{"formula": "triclinic Sm₃Fe₃WO₁₂", "sg": "P1", "xc": "a learned potential, on a structure that the potential relaxed and DFT didn't", "mean atomic volume of the structure optimised with a machine-learned potential and not with DFT [A^3/atom]": 12.03, "E_f (MLIP energy and geometry, not DFT-relaxed) [eV atom⁻¹]": -2.674, "ΔE_MLIP vs. competing phases (MLIP-relaxed, not DFT-relaxed) [meV per atom]": 79}
{"formula": "cubic NaFe₅O₈", "sg": "F4̄3m", "xc": "a learned potential, on a structure that the potential relaxed and DFT didn't", "mean atomic volume of the structure optimised with a machine-learned potential and not with DFT [A^3/atom]": 10.89, "E_f (MLIP energy and geometry, not DFT-relaxed) [eV atom⁻¹]": -1.709, "ΔE_MLIP vs. competing phases (MLIP-relaxed, not DFT-relaxed) [meV per atom]": 69}
{"formula": "orthorhombic Ba₃BiO₃Br₃", "sg": "Pnma", "xc": "a learned potential, on a structure that the potential relaxed and DFT didn't", "mean atomic volume of the structure optimised with a machine-learned potential and not with DFT [A^3/atom]": 27.10, "E_f (MLIP energy and geometry, not DFT-relaxed) [eV atom⁻¹]": -2.494, "ΔE_MLIP vs. competing phases (MLIP-relaxed, not DFT-relaxed) [meV per atom]": -42}
{"formula": "CsKZrF6", "sg": "F-43m", "xc": "a learned potential, on a structure that the potential relaxed and DFT didn't", "mean atomic volume of the structure optimised with a machine-learned potential and not with DFT [A^3/atom]": 21.52, "E_f (MLIP energy and geometry, not DFT-relaxed) [eV atom⁻¹]": -3.626, "ΔE_MLIP vs. competing phases (MLIP-relaxed, not DFT-relaxed) [meV per atom]": 36}
{"formula": "IrTa3S6", "sg": "P6322", "xc": "a learned potential, on a structure that the potential relaxed and DFT didn't", "mean atomic volume of the structure optimised with a machine-learned potential and not with DFT [A^3/atom]": 17.61, "E_f (MLIP energy and geometry, not DFT-relaxed) [eV atom⁻¹]": -0.903, "ΔE_MLIP vs. competing phases (MLIP-relaxed, not DFT-relaxed) [meV per atom]": 202}
{"formula": "triclinic BeMnAl₂O₆", "sg": "P1̄", "xc": "a learned potential, on a structure that the potential relaxed and DFT didn't", "mean atomic volume of the structure optimised with a machine-learned potential and not with DFT [A^3/atom]": 8.44, "E_f (MLIP energy and geometry, not DFT-relaxed) [eV atom⁻¹]": -2.889, "ΔE_MLIP vs. competing phases (MLIP-relaxed, not DFT-relaxed) [meV per atom]": 49}
{"formula": "cubic LiCuAgGe", "sg": "F4̄3m", "xc": "a learned potential, on a structure that the potential relaxed and DFT didn't", "mean atomic volume of the structure optimised with a machine-learned potential and not with DFT [A^3/atom]": 14.13, "E_f (MLIP energy and geometry, not DFT-relaxed) [eV atom⁻¹]": -0.127, "ΔE_MLIP vs. competing phases (MLIP-relaxed, not DFT-relaxed) [meV per atom]": 52}
{"formula": "orthorhombic Mg₃Ni₄Ge₄", "sg": "Immm", "xc": "a learned potential, on a structure that the potential relaxed and DFT didn't", "mean atomic volume of the structure optimised with a machine-learned potential and not with DFT [A^3/atom]": 14.85, "E_f (MLIP energy and geometry, not DFT-relaxed) [eV atom⁻¹]": -0.305, "ΔE_MLIP vs. competing phases (MLIP-relaxed, not DFT-relaxed) [meV per atom]": 66}
{"formula": "rhombohedral BiAlSe₃", "sg": "R3c", "xc": "a learned potential, on a structure that the potential relaxed and DFT didn't", "mean atomic volume of the structure optimised with a machine-learned potential and not with DFT [A^3/atom]": 24.35, "E_f (MLIP energy and geometry, not DFT-relaxed) [eV atom⁻¹]": -0.567, "ΔE_MLIP vs. competing phases (MLIP-relaxed, not DFT-relaxed) [meV per atom]": 123}
{"formula": "orthorhombic Co₂InAl₄", "sg": "Cmcm", "xc": "a learned potential, on a structure that the potential relaxed and DFT didn't", "mean atomic volume of the structure optimised with a machine-learned potential and not with DFT [A^3/atom]": 14.50, "E_f (MLIP energy and geometry, not DFT-relaxed) [eV atom⁻¹]": -0.325, "ΔE_MLIP vs. competing phases (MLIP-relaxed, not DFT-relaxed) [meV per atom]": 84}
{"formula": "monoclinic NaLa₄NiO₈", "sg": "C2/m", "xc": "a learned potential, on a structure that the potential relaxed and DFT didn't", "mean atomic volume of the structure optimised with a machine-learned potential and not with DFT [A^3/atom]": 13.63, "E_f (MLIP energy and geometry, not DFT-relaxed) [eV atom⁻¹]": -3.055, "ΔE_MLIP vs. competing phases (MLIP-relaxed, not DFT-relaxed) [meV per atom]": 25}
{"formula": "tetragonal Sc₂RuBeC₂", "sg": "P4/mmm", "xc": "a learned potential, on a structure that the potential relaxed and DFT didn't", "mean atomic volume of the structure optimised with a machine-learned potential and not with DFT [A^3/atom]": 12.95, "E_f (MLIP energy and geometry, not DFT-relaxed) [eV atom⁻¹]": -0.356, "ΔE_MLIP vs. competing phases (MLIP-relaxed, not DFT-relaxed) [meV per atom]": 194}